{"compound": "gas-phase reaction Ga(NHMe)3 → Ga(NHMe)2 + NHMe", "method": "PBE0-D3(BJ)", "remark": "not checked against measurements", "bond dissociation enthalpy, ΔH_298 [kJ/mol]": 324.1, "reaction entropy change at 298 K, 1 bar [J/(mol K)]": 173}